First-principles data

Within r2SCAN, Ba2Au3GaAl4 [#115] is found to have a states at the Fermi level of 0.53 per eV per atom. Ni2RhPtGe2 [P4mm] was studied in r2SCAN, where its states at the Fermi level equals 0.40 per eV per atom. Within r2SCAN, PdAu14Sb [#38] is found to have a states at the Fermi level of 0.34 per eV per atom. Within r2SCAN+U+rVV10, Rb3Ag2FeCl9 [P-3m1] is found to have a states at the Fermi level of 0.11 per eV per atom. Within r2SCAN, Sc2CuIn [#225] is found to have a states at the Fermi level of 0.59 per eV per atom. HoCoGe [#62] was studied in r2SCAN, where its states at the Fermi level equals 0.84 per eV per atom. Dy3Tl5 [#63] was studied in r2SCAN, where its states at the Fermi level equals 0.48 per eV per atom. La5Au2Ga [#140] was studied in r2SCAN, where its states at the Fermi level equals 0.96 per eV per atom. Within r2SCAN, Sr3Rh7Sn2 [#166] is found to have a states at the Fermi level of 0.82 per eV per atom. Sc6Fe5Al7 [#193] was studied in r2SCAN, where its states at the Fermi level equals 0.63 per eV per atom. Mg3In4Al [I4/mmm] was studied in r2SCAN, where its states at the Fermi level equals 0.39 per eV per atom. La2Pt3AuSn4 [#115] was studied in r2SCAN, where its states at the Fermi level equals 0.41 per eV per atom.